Crystal  Symmetry  System  Functional  Result
V2Sn3S2Se8  P3m1  -  r2SCAN+rVV10  ρ 5.426 g/cm^3; mean distance to the closest neighbouring atom 2.599 angstrom; unit-cell parameter a 3.681 angstrom; cell parameter along the c axis 30.10 angstrom; mean distance between the vanadium site and the 6 closest atoms 2.530 angstrom
TiNbInC  P-3m1  -  r2SCAN  ρ 7.210 g/cm^3; mean distance to the closest neighbouring atom 2.371 angstrom; unit-cell parameter a 3.151 angstrom; cell parameter along the c axis 14.33 angstrom; mean distance between the titanium site and the 3 closest atoms 2.130 angstrom
Co2Ag  I4/mcm  -  PBEsol  ρ 9.028 g/cm^3; mean distance to the closest neighbouring atom 2.252 angstrom; unit-cell parameter a 5.708 angstrom; cell parameter along the c axis 5.098 angstrom; mean distance between the silver site and the 10 closest atoms 2.570 angstrom
Y3Fe2B2N3  I4/mmm  antiferromagnetic order between adjacent (101) planes  PBEsol  ρ 6.264 g/cm^3; mean distance to the closest neighbouring atom 1.975 angstrom